Simulation summary

crystal & space group & system & theory & result \\
\hline
Pt$_3$In$_{0.25}$Zr$_{0.75}$ & Pm$\bar{3}$m & randomly mixed alloy & r2SCAN meta-GGA & average nearest-neighbor distance d(Pt–In) 2.86 Å; average nearest-neighbor distance d(Pt–Zr) 2.84 Å \\
Cu$_{1.083}$Ag$_{1.917}$PSe$_4$ & Pmn2$_1$ & randomly mixed alloy & r2SCAN meta-GGA & average nearest-neighbor distance d(Cu–Se) 2.43 Å; average nearest-neighbor distance d(Ag–Se) 2.67 Å \\
Gd$_2$Si$_{0.875}$Ge$_{0.125}$O$_5$ & P2$_1$/c & randomly mixed alloy & r2SCAN meta-GGA & average nearest-neighbor distance d(Si–O) 1.63 Å; average nearest-neighbor distance d(Ge–O) 1.74 Å \\
Cu2Cd0.25Mn0.75GeS4 & Pmn21 & random alloy & r2SCAN meta-GGA & average nearest-neighbor distance d(Cd–S) 2.53 Å; average nearest-neighbor distance d(Mn–S) 2.42 Å \\
(Bi$_x$Sb$_{1-x}$)$_2$MgO$_6$ (x = 0.75) & P4$_2$/mnm & randomly mixed alloy & r2SCAN meta-GGA & average nearest-neighbor distance d(Bi–O) 2.10 Å; average nearest-neighbor distance d(Sb–O) 2.00 Å \\
PbTe$_{1-x}$S$_x$ (x = 0.743) & Fm$\bar{3}$m & randomly mixed alloy & r²SCAN+rVV10 & average nearest-neighbor distance d(Pb–Te) 3.18 Å; average nearest-neighbor distance d(Pb–S) 3.01 Å \\
BaMo$_x$Sn$_{1-x}$O$_3$ (x = 0.25) & Pm$\bar{3}$m & randomly mixed alloy & r²SCAN+U & average nearest-neighbor distance d(Mo–O) 2.05 Å; average nearest-neighbor distance d(Sn–O) 2.06 Å \\
CdGe(As$_{1-x}$P$_x$)$_2$ (x = 0.375) & I$\bar{4}$2d & randomly mixed alloy & r²SCAN+rVV10 & average nearest-neighbor distance d(Cd–As) 2.63 Å; average nearest-neighbor distance d(Cd–P) 2.56 Å; average nearest-neighbor distance d(Ge–As) 2.43 Å; average nearest-neighbor distance d(Ge–P) 2.34 Å \\